Simulation summary

a-In-Zn-O (cation ratio In:Zn = 5:1), In atom (bonded to 5 O; to 6 O without the defect; 3.20 Å from the defect) at interstitial H (charge -1; as a hydroxyl; nearest metals Zn at 2.4 Å, In at 2.6 Å, In at 2.9 Å, In at 3.0 Å and In at 3.0 Å); LAK on r2SCAN geometries (remark: such values missed their lab check, which had only other elements; a learned potential made the glass; the structure isn't a minimum in HSE06; it may ionize in a larger cell; metals trap two of the electrons, and in HSE06 such forms are almost never as stable as charge +1; includes a lasting rearrangement of the glass); C_Q(¹¹⁵In) 193 MHz
a-In-Ga-O (cation ratio In:Ga = 1:2), In atom (bonded to 5 O at 2.05 to 2.17 Å), defect-free, quenched sample 6; HSE06 on r2SCAN geometries (remark: such values missed their lab check, which had only other elements; a learned potential made the glass); C_Q(¹¹⁵In) -292 MHz